First-principles data

Compound, Space group, Theory, Bader charge of B (on the site beside 4 N) [e], Bader charge of N (on the site beside 4 B) [e]
BN, F-43m, DFT-r2SCAN, 2.24, -2.24